| Compound | Space group | Case | Theory | Result |
|---|---|---|---|---|
| MgGeO3 | P21/m | at 1 GPa | r2SCAN+D3(BJ) | harmonic mean of the directional hole effective masses 3.780 m0 |
| Pb4AgAuO6 | Cmcm | at 20 GPa | r2SCAN meta-GGA | average electron effective mass 0.22 m0 |